Computed values

Formula & Symmetry & Method & Result \\
\hline
Ca2Ir3Al9 & Cmcm & r2SCAN meta-GGA & states at Fermi level with spin-orbit coupling 0.34 per eV per atom; cohesive energy with spin-orbit coupling 4.77 eV/atom \\
BaCePb & P4/nmm & r2SCAN meta-GGA & states at Fermi level with spin-orbit coupling 0.60 per eV per atom \\
Y₆RhAu₅ & Immm & r2SCAN meta-GGA & states at Fermi level with spin-orbit coupling 0.58 per eV per atom \\
Hf₃Pd₂CuZn₃ & P-62m & r2SCAN meta-GGA & states at Fermi level with spin-orbit coupling 0.69 per eV per atom \\
Ca2Pt2GaGe3 & Cm & r2SCAN meta-GGA & states at Fermi level with spin-orbit coupling 0.34 per eV per atom \\
Ta₅Mo₄ & I4/mmm & r2SCAN meta-GGA & states at Fermi level with spin-orbit coupling 0.64 per eV per atom \\
CaAu₄Ge & Pmma & r2SCAN meta-GGA & states at Fermi level with spin-orbit coupling 0.35 per eV per atom \\
La₃YIr₈ & R3m & r2SCAN meta-GGA & states at Fermi level with spin-orbit coupling 0.59 per eV per atom; cohesive energy with spin-orbit coupling 6.35 eV/atom \\